formula & space group & theory & average Bader charge of Mn [e] & average Bader charge of Co [e] \\
\hline
MnCo8 & I4/mmm & DFT (r2SCAN) & 0.50 & -0.06 \\